WMo2O6 in P42/mnm; GGA-PBEsol; density of states within about 0.4 eV of the Fermi energy 0.354 states/eV per atom
Ti$_{3}$FePd$_{12}$ in P$\bar{6}$m2, neutral B interstitial defect, calculated in a cell of 48 atoms; GGA-PBEsol; density of states within about 0.4 eV of the Fermi energy 0.493 states/eV per atom; spin polarization near the Fermi level -38.71 %; largest single-site spin moment (m$_{max}$) 3.399 μ_B